{"compound": "Ru(acac)2(CO)2* → Ru(acac)(CO)2* + acac* step on Ru(0001) with 23.9 B per 100 Å² preadsorbed", "system": "1.59 nm² cell, acac: acetylacetonate", "method": "optB88-vdW//rev-vdW-DF2", "remark": "the same calculation in rev-vdW-DF2 missed its lab check on clean surfaces' barriers; the surface itself rearranges; the search may have missed a lower arrangement of the layer; only an estimate, as no saddle converged", "activation energy (Ea) relative to the adsorbed reactant state [eV]": 1.86, "TS energy vs. gas-phase reactant [eV]": -0.23}
{"compound": "gas-phase dissociative ionization e⁻ + GaMe(NMe2)2 → GaMe(NMe2) + NMe2⁺ (rearranged) + 2 e⁻", "method": "r2SCAN-D4//ωB97X-D3(BJ)", "remark": "not checked against measurements", "reaction threshold energy from thermochemistry at 0 K [eV]": 8.91}
{"compound": "hydroxylated monoclinic ZrO2(-111), with 4.5 bridging OH per nm²", "system": "Ta atom (in Cl4Ta; bonded to 4 Cl, and to 2 O of the surface) of the adsorbed product of the step O-H* + TaCl5 → O-TaCl4* + HCl, coverage 0.75 per nm²", "method": "r2SCAN ΔSCF on r2SCAN+rVV10 geometries", "remark": "its lab check passed, but had no case like this; its calibration, in a metal, may not carry over; the product may have lower forms; less sure for a transition metal in a compound", "Ta 4f7/2 binding energy (referenced to the vacuum level of the adsorbate-free surface, calibrated to one measured line) [eV]": 31.00}
{"compound": "gaseous Te(NH2)2", "system": "name: diamidotellurium", "method": "binary-encounter-Bethe (BEB) theory on G0W0 levels//ωB97X-D3(BJ)", "remark": "not checked against measurements", "kiz (Maxwellian, Te = 2 eV) [m³/s]": 8.3e-16, "kiz (Maxwellian, Te = 3 eV) [m³/s]": 4.8e-15, "kiz (Maxwellian, Te = 5 eV) [m³/s]": 2.4e-14, "kiz (Maxwellian, Te = 10 eV) [m³/s]": 9.7e-14}